Calculated properties

When Cs₂KSbF₆ (Fm3̄m, no. 225) is calculated with r²SCAN, the optical absorption threshold at 10 per micron is 4.624 eV, the optical reflectivity at a wavelength of 589 nm is 5.872 %, the refractive index at a wavelength of 589 nm is 1.640, the k (589 nm) is 0.000, the refractive index at a wavelength of 193 nm is 1.485 and the k (193 nm) is 0.004.
When Ruddlesden-Popper Ba2SnO4 (I4/mmm) (+1% uniaxial strain along [110]) is calculated with r2SCANh, the optical absorption threshold at 10 per micron is 5.099 eV, the optical reflectivity at a wavelength of 589 nm is 10.57 %, the refractive index at a wavelength of 589 nm is 1.963, the k (589 nm) is 0.000, the refractive index at a wavelength of 193 nm is 2.421 and the k (193 nm) is 0.436.
When MgHg2S3 (Cm) (Cm order) is calculated with r²SCAN, the optical absorption threshold at 10 per micron is 2.305 eV, the optical reflectivity at a wavelength of 589 nm is 22.38 %, the refractive index at a wavelength of 589 nm is 2.740, the k (589 nm) is 0.363, the refractive index at a wavelength of 193 nm is 2.480 and the k (193 nm) is 1.302.
We ran HSE on Pd₂PtCd₂O₈ (C2/m, no. 12) (same cell size and shape as Pd₂PtZn₂O₈) and found that its optical absorption threshold at 10 per micron is 3.125 eV, its optical reflectivity at a wavelength of 589 nm is 21.57 %, its refractive index at a wavelength of 589 nm is 2.734, its k (589 nm) is 0.000, its refractive index at a wavelength of 193 nm is 2.413 and its k (193 nm) is 1.881.
We ran GGA-PBEsol on andalusite (Al₂SiO₅) (pressure: 16 GPa) and found that its optical absorption threshold at 10 per micron is 7.484 eV, its optical reflectivity at a wavelength of 589 nm is 6.827 %, its refractive index at a wavelength of 589 nm is 1.707, its k (589 nm) is 0.000, its refractive index at a wavelength of 193 nm is 1.932 and its k (193 nm) is 0.048. In experiments on Al2SiO5 (andalusite, Pnnm) at ambient pressure, the refractive index is 1.64 (at 589 nm, single value).
We ran r²SCAN on YLuCd₂P₂O₂ (P2/m, no. 10) (same cell size and shape as YLuZn₂P₂O₂) and found that its optical absorption threshold at 10 per micron is 3.043 eV, its optical reflectivity at a wavelength of 589 nm is 27.67 %, its refractive index at a wavelength of 589 nm is 3.219, its k (589 nm) is 0.032, its refractive index at a wavelength of 193 nm is 1.441 and its k (193 nm) is 2.224.
When gamma-TeO2 (P212121) is calculated with DSH+SOC, the optical absorption threshold at 10 per micron is 5.599 eV, the optical reflectivity at a wavelength of 589 nm is 11.79 %, the refractive index at a wavelength of 589 nm is 2.046, the k (589 nm) is 0.000, the refractive index at a wavelength of 193 nm is 2.693 and the k (193 nm) is 0.950. In experiments on TeO2 (tetragonal, P41212), the refractive index is 2.3 (single crystal, at 630 nm).
When BiPO₄ (I4₁/amd, no. 141) is calculated with GGA-PBEsol, the optical absorption threshold at 10 per micron is 4.611 eV, the optical reflectivity at a wavelength of 589 nm is 13.68 %, the refractive index at a wavelength of 589 nm is 2.174, the k (589 nm) is 0.000, the refractive index at a wavelength of 193 nm is 2.302 and the k (193 nm) is 1.361.
When Al₂SbP (I4̄2d, no. 122) (pressure: 0.5 GPa) is calculated with DD-PBE0, the optical absorption threshold at 10 per micron is 2.823 eV, the optical reflectivity at a wavelength of 589 nm is 29.36 %, the refractive index at a wavelength of 589 nm is 3.360, the k (589 nm) is 0.125, the refractive index at a wavelength of 193 nm is 1.329 and the k (193 nm) is 2.615.
We ran DD-RSH-CAM on Pb2ZnGe2O7 (P-421m) (at 9 GPa) and found that its optical absorption threshold at 10 per micron is 5.705 eV, its optical reflectivity at a wavelength of 589 nm is 10.54 %, its refractive index at a wavelength of 589 nm is 1.961, its k (589 nm) is 0.000, its refractive index at a wavelength of 193 nm is 2.700 and its k (193 nm) is 0.712.
We ran GW (G0W0 from r2SCAN) on Cs₂ReCl₆ (Fm3̄m, no. 225) and found that its optical absorption threshold at 10 per micron is 5.539 eV, its optical reflectivity at a wavelength of 589 nm is 7.657 %, its refractive index at a wavelength of 589 nm is 1.765, its k (589 nm) is 0.000, its refractive index at a wavelength of 193 nm is 1.275 and its k (193 nm) is 0.480.
We ran r²SCAN on NdSF (P4/nmm, no. 129) and found that its optical absorption threshold at 10 per micron is 1.895 eV, its optical reflectivity at a wavelength of 589 nm is 22.11 %, its refractive index at a wavelength of 589 nm is 2.582, its k (589 nm) is 0.655, its refractive index at a wavelength of 193 nm is 2.810 and its k (193 nm) is 1.351. Experiment gives it a refractive index of 2.04 (tetragonal, PbFCl type, least principal value, immersion).
When BeCu2GeS4 (I-4) (-0.5% biaxial strain in the (001) plane) is calculated with HSE12s, the optical absorption threshold at 10 per micron is 3.221 eV, the optical reflectivity at a wavelength of 589 nm is 21.71 %, the refractive index at a wavelength of 589 nm is 2.745, the k (589 nm) is 0.000, the refractive index at a wavelength of 193 nm is 2.850 and the k (193 nm) is 1.119.
We ran TM on Ca₃In₂O₆ (I4/mmm, no. 139) (same cell size and shape as Sr₃In₂O₆) and found that its optical absorption threshold at 10 per micron is 3.345 eV, its optical reflectivity at a wavelength of 589 nm is 14.93 %, its refractive index at a wavelength of 589 nm is 2.193, its k (589 nm) is 0.342, its refractive index at a wavelength of 193 nm is 1.833 and its k (193 nm) is 1.446.
We ran SCAN on TeS2 (P41212) and found that its optical absorption threshold at 10 per micron is 1.537 eV, its optical reflectivity at a wavelength of 589 nm is 41.76 %, its refractive index at a wavelength of 589 nm is 4.156, its k (589 nm) is 1.400, its refractive index at a wavelength of 193 nm is 1.136 and its k (193 nm) is 1.498.
We ran r²SCAN on NaAlW2O8 (P-3m1) and found that its optical absorption threshold at 10 per micron is 5.193 eV, its optical reflectivity at a wavelength of 589 nm is 10.53 %, its refractive index at a wavelength of 589 nm is 1.961, its k (589 nm) is 0.000, its refractive index at a wavelength of 193 nm is 1.792 and its k (193 nm) is 0.935. In experiments on NaAlW2O8 (orthorhombic), the refractive index is 1.702 (at 589 nm, greatest principal value).
We ran rev-vdW-DF2 on 4H-SnS2 (P63mc) (at 4 GPa) and found that its optical absorption threshold at 10 per micron is 1.975 eV, its optical reflectivity at a wavelength of 589 nm is 37.78 %, its refractive index at a wavelength of 589 nm is 4.057, its k (589 nm) is 0.715, its refractive index at a wavelength of 193 nm is 1.933 and its k (193 nm) is 2.674. In experiments on SnS2 (P-3m1) at ambient pressure, the refractive index is 2.85 (at 589 nm, middle principal value).
When InScGe₂O₇ (C2/m, no. 12) is calculated with r²SCAN, the optical absorption threshold at 10 per micron is 4.911 eV, the optical reflectivity at a wavelength of 589 nm is 9.843 %, the refractive index at a wavelength of 589 nm is 1.914, the k (589 nm) is 0.000, the refractive index at a wavelength of 193 nm is 2.294 and the k (193 nm) is 0.687.
When 2H-WTe2 (P63/mmc) (at 1 GPa) is calculated with r2SCAN+rVV10, the optical absorption threshold at 10 per micron is 1.491 eV, the optical reflectivity at a wavelength of 589 nm is 42.71 %, the refractive index at a wavelength of 589 nm is 4.475, the k (589 nm) is 1.125, the refractive index at a wavelength of 193 nm is 1.383 and the k (193 nm) is 2.199.
We ran r2SCAN+rVV10 on Ra₂LaOsO₆ (Fm3̄m, no. 225) (+3% equibiaxial strain in (001)) and found that its optical absorption threshold at 10 per micron is 3.125 eV, its optical reflectivity at a wavelength of 589 nm is 17.30 %, its refractive index at a wavelength of 589 nm is 2.424, its k (589 nm) is 0.002, its refractive index at a wavelength of 193 nm is 2.634 and its k (193 nm) is 1.266.
We ran r2SCAN50 on Ca₂CdZnSe₄ (Amm2, no. 38) and found that its optical absorption threshold at 10 per micron is 5.205 eV, its optical reflectivity at a wavelength of 589 nm is 10.97 %, its refractive index at a wavelength of 589 nm is 1.990, its k (589 nm) is 0.000, its refractive index at a wavelength of 193 nm is 2.825 and its k (193 nm) is 0.529.
We ran r²SCAN on In₂AlBAs₄ (Amm2, no. 38) (same cell size and shape as In₂AlBP₄) and found that its optical absorption threshold at 10 per micron is 2.094 eV, its optical reflectivity at a wavelength of 589 nm is 33.62 %, its refractive index at a wavelength of 589 nm is 3.694, its k (589 nm) is 0.478, its refractive index at a wavelength of 193 nm is 1.559 and its k (193 nm) is 2.882.
We ran r²SCAN on Na₂AlH₅ (P4/mmm, no. 123) and found that its optical absorption threshold at 10 per micron is 5.426 eV, its optical reflectivity at a wavelength of 589 nm is 7.515 %, its refractive index at a wavelength of 589 nm is 1.755, its k (589 nm) is 0.000, its refractive index at a wavelength of 193 nm is 2.502 and its k (193 nm) is 0.659.
When Ga₄AlP₂As₃ (Imm2, no. 44) is calculated with r²SCAN, the optical absorption threshold at 10 per micron is 2.540 eV, the optical reflectivity at a wavelength of 589 nm is 33.06 %, the refractive index at a wavelength of 589 nm is 3.701 and the k (193 nm) is 2.880.
When LiCa₂AgCl₆ (R3, no. 146) (pressure: 2 GPa) is calculated with LDA, the optical absorption threshold at 10 per micron is 4.787 eV, the optical reflectivity at a wavelength of 589 nm is 11.12 %, the refractive index at a wavelength of 589 nm is 2.001, the k (589 nm) is 0.000, the refractive index at a wavelength of 193 nm is 2.594 and the k (193 nm) is 0.800.
When BiAsSb₂S₃Te₃ (Pm, no. 6) (same cell size and shape as ScBiSb₂S₃Te₃) is calculated with r2SCAN+D3(BJ) (remark: doubtful), the optical absorption threshold at 10 per micron is 1.137 eV.
We ran r²SCAN on Mg₈TiSi₃O₁₆ (Pm, no. 6) and found that its optical absorption threshold at 10 per micron is 5.660 eV, its optical reflectivity at a wavelength of 589 nm is 7.129 %, its refractive index at a wavelength of 589 nm is 1.728, its k (589 nm) is 0.000, its refractive index at a wavelength of 193 nm is 2.067 and its k (193 nm) is 0.191.
We ran evGW0@r2SCAN on 2H delafossite YCuO₂ (-4.5% biaxial strain parallel to (0001), zero out-of-plane strain) and found that its optical absorption threshold at 10 per micron is 4.430 eV, its optical reflectivity at a wavelength of 589 nm is 12.71 %, its refractive index at a wavelength of 589 nm is 2.108, its k (589 nm) is 0.000, its refractive index at a wavelength of 193 nm is 1.727 and its k (193 nm) is 0.622.
When HfPtS₃Te (P3m1, no. 156) (+4.5% strain along [0001], no Poisson relaxation) is calculated with HSE, the optical absorption threshold at 10 per micron is 1.764 eV, the optical reflectivity at a wavelength of 589 nm is 39.83 %, the refractive index at a wavelength of 589 nm is 3.610, the k (589 nm) is 1.657, the refractive index at a wavelength of 193 nm is 2.443 and the k (193 nm) is 1.905.
We ran HSE on GaB₄N₃P₂ (R3m, no. 160) and found that its optical absorption threshold at 10 per micron is 4.839 eV, its optical reflectivity at a wavelength of 589 nm is 19.73 %, its refractive index at a wavelength of 589 nm is 2.598, its k (589 nm) is 0.010, its refractive index at a wavelength of 193 nm is 3.400 and its k (193 nm) is 0.997.
When Ca₂La₃YO₈ (Amm2, no. 38) is calculated with HSE, the optical absorption threshold at 10 per micron is 5.673 eV, the optical reflectivity at a wavelength of 589 nm is 12.81 %, the refractive index at a wavelength of 589 nm is 2.115, the k (589 nm) is 0.000, the refractive index at a wavelength of 193 nm is 2.997 and the k (193 nm) is 0.863.
We ran r²SCAN on Ag4C4N4Te3S (Pm) and found that its optical absorption threshold at 10 per micron is 3.089 eV, its optical reflectivity at a wavelength of 589 nm is 17.47 %, its refractive index at a wavelength of 589 nm is 2.434, its refractive index at a wavelength of 193 nm is 1.749 and its k (193 nm) is 0.961.